First-principles data

* a-InGaZnO₄, Ga atom (bonded to 4 O at 1.84 to 1.88 Å), defect-free, quenched sample 5: LAK on r²SCAN geometries (remark: such values missed their lab check; a learned potential made the glass) C_Q (e²qQ/h) of ⁷¹Ga 8.9 MHz